Simulation summary

## gallium zinc oxide (amorphous, 1 Ga per 5 Zn), O atom (bonded to 4 Zn; 2.85 Å from the defect) at an O vacancy holding one H (charge -1; as H on metal; the missing O was bonded to 1 Ga and 2 Zn; nearest metals Ga at 1.5 Å, Zn at 1.5 Å, Zn at 1.9 Å, Zn at 3.1 Å and Zn at 3.2 Å)
r2SCAN results
remark: not checked against measurements; a learned potential made the glass; it may ionize in a larger cell; metals trap two of the electrons, and in HSE06 such forms are almost never as stable as charge +1; without the cell's charged background, about 0.2 eV higher per unit of positive charge; with the core hole its sign may differ
initial-state O 1s binding energy relative to the average for oxygen in the defect-free film: -0.20 eV
initial-state contribution to the O 1s binding energy shift, referenced to the same atom with no defect present: 0.06 eV